2H-molybdenum ditelluride in P6<sub>3</sub>/mmc, No. 194, substitutional lead impurity at the molybdenum site by DD-RSH-CAM (remark: this charge state isn't settled) -> closest lead–tellurium distance, charge state -2 2.96 Å, lead displacement from the lattice site in the -2 charge state 0.11 Å